A sheet of HfZrSn2Se8 (-2.4% uniaxial strain along a shortest lattice vector) was studied in DFT (PBEsol), where its lateral strain ε_lat (in-plane) equals 1.361 %.

A sheet of ZrSnSe4 (+0.5% uniaxial strain in its plane, at right angles to a shortest lattice vector) was studied in DFT (PBEsol), where its lateral strain ε_lat (in-plane) equals -0.112 %.